Simulation summary

- copper (Fm-3m), interstitial B paired with interstitial O, periodic simulation cell of 108 sites: PBEsol on rescaled r2SCAN geometries (remark: not checked against measurements; the lone B has another site of nearly the same energy; only an order of magnitude, with no vibrational entropy) log₁₀ K_pair at 100 °C (dilute-limit equilibrium ratio of pair concentration to the product of isolated-solute concentrations, all per host atom) 4.2, log₁₀ K_pair at 400 °C (dilute-limit equilibrium ratio of pair concentration to the product of isolated-solute concentrations, all per host atom) 2.8